LAK on r2SCAN geometries gives an O atom (neighbours Zn at 1.95 Å (which has 4 O), Zn at 1.97 Å (4 O), Zn at 1.97 Å (4 O), Zn at 2.13 Å (4 O); 2.77 Å from the defect) at interstitial H (charge -1; as H on metal; nearest metals Zn at 1.7 Å, Zn at 1.8 Å, Zn at 2.9 Å, Zn at 2.9 Å and In at 3.1 Å) in amorphous In-Ga-Zn-O (In:Ga:Zn = 5:1:6) (remark: such values missed their lab check; a learned potential made the glass; usually not the lowest form at this charge; the sign means little, as η is near 1) a C_Q(¹⁷O) of -2.51 MHz and a quadrupolar asymmetry parameter η_Q of 0.85.
HSE06 on r2SCAN geometries gives an O atom (bonded to 2 In and 2 Ga at 1.84 to 2.23 Å) in amorphous In-Ga-Zn oxide (In:Ga:Zn = 3:2:1) (defect-free, quenched sample 6) (remark: such values missed their lab check; a learned potential made the glass) a C_Q(¹⁷O) of 2.32 MHz.
r2SCAN meta-GGA predicts that an O atom (bonded to 4 In and 1 Zn at 2.13 to 2.50 Å) in indium zinc oxide (amorphous, 2 In per 1 Zn) (melt-quench model no. 4, without defects) (remark: such values missed their lab check; a learned potential made the glass) has a C_Q(¹⁷O) of -1.57 MHz and a quadrupolar asymmetry parameter η_Q of 0.24.
HSE06 on r2SCAN geometries gives an O atom (bonded to 3 In and 1 Ga at 2.00 to 2.24 Å) (the higher in coupling of 2 such) in amorphous In-Ga oxide (In:Ga = 2:1) (defect-free, quenched sample 3) (remark: such values missed their lab check; a learned potential made the glass) a C_Q(¹⁷O) of 2.32 MHz.
r2SCAN meta-GGA gives an O atom (bonded to 4 Zn; 2.37 Å from the defect) at interstitial H (charge +1; as a hydroxyl; nearest metals Zn at 2.3 Å, Zn at 2.3 Å, Zn at 2.5 Å, Zn at 2.6 Å and Zn at 2.6 Å) in gallium zinc oxide (amorphous, 1 Ga per 5 Zn) (remark: such values missed their lab check; a learned potential made the glass) a C_Q(¹⁷O) of 2.86 MHz and a quadrupolar asymmetry parameter η_Q of 0.81.
r2SCAN meta-GGA predicts that an O atom (bonded to 2 In and 1 Ga at 1.84 to 2.13 Å) (the lower in coupling of 2 such) in amorphous In-Ga oxide (In:Ga = 1:2) (defect-free, quenched sample 8) (remark: such values missed their lab check; a learned potential made the glass) has a C_Q(¹⁷O) of 5.51 MHz and a quadrupolar asymmetry parameter η_Q of 0.18.
LAK on r2SCAN geometries gives an O atom (bonded to 1 In, 1 Ga and 1 Zn; 2.83 Å from the defect) at interstitial H (charge -1; as H on metal; nearest metals Ga at 1.7 Å, Zn at 1.7 Å, Ga at 2.5 Å, In at 3.5 Å and In at 3.6 Å) in amorphous In-Ga-Zn oxide (In:Ga:Zn = 2:3:1) (remark: such values missed their lab check; a learned potential made the glass; usually not the lowest form at this charge; includes a lasting rearrangement of the glass) a C_Q(¹⁷O) of -5.58 MHz.
HSE06 on r2SCAN geometries predicts that an O atom (bonded to 1 Ga and 3 Zn at 1.89 to 2.09 Å) (the 3rd highest in coupling of 3 such) in gallium zinc oxide (amorphous, 1 Ga per 2 Zn) (melt-quench model no. 5, without defects) (remark: such values missed their lab check; a learned potential made the glass) has a C_Q(¹⁷O) of -1.05 MHz.